We ran DFT (PBE) on Sn₂NiFeTi₂ (No. 115) (1/1 SL) and found that its density is 6.918 g/cm³, its mean distance to the nearest neighbour is 2.584 Å, its lattice constant a is 4.237 Å, its lattice constant c is 5.986 Å, its mean distance from Fe to its 8 nearest neighbours is 2.590 Å and its mean distance from Ni to its 8 nearest neighbours is 2.597 Å.